## (101)-oriented alpha-cristobalite SiO2 with 4.9 Q3 Si-OH surface sites per nm², band of the O-C stretch of CH3 bonded to O (mixed with the bend of OH bonded to Hf and Si; the lower in wavenumber of 2 such; one mode per cell) at the reacting site after the step O-Hf(OMe)3* + H2S → O-Hf(OMe)2(SH)* + MeOH (earlier: Hf(OMe)4 monomer binds at O-H and loses OMe as MeOH), 1.6 nm² cell
PBEsol results
remark: the product may have lower forms
avg. bond length (stretching bonds): 1.414 Å